Computed values

HSE06+SOC gives P (P3̄m1) a S (undoped, τ ∝ 1/DOS, 600 K) of -338 μV K⁻¹ and a S (undoped, τ ∝ 1/DOS, 900 K) of -164 μV K⁻¹.